Simulation summary

* C10H6Tl2F4N4 (space group C2/m), at 4 GPa: HSE06+D3(BJ) theoretical band gap 2.95 eV
* Fe-Co-Ni compound Fe₄Co₃Ni (space group #139): DFT-PBEsol density of states within about 0.2 eV of the Fermi level 1.067 states/eV per atom, spin polarisation near the Fermi level -74.13 %, largest spin moment on one atom 2.681 μB